First-principles data

wurtzite GaN (P63mc), Cd on Ga's site next to interstitial Li, charge 0, atom: Li with 3 N at 1.95 to 1.97 Å, 5 Ga at 2.35 to 2.39 Å and 1 Cd at 2.40 Å, part of the defect; r2SCAN ΔSCF (remark: such values missed their lab check, which had only other elements); Li 1s XPS chemical shift vs. Li on the Ga site (q = -2) 3.42 eV; initial-state Li 1s binding-energy shift with respect to the Li_Ga defect with charge -2 3.86 eV; final-state contribution to the Li 1s core-level shift relative to Li on the Ga site in charge state -2 -0.44 eV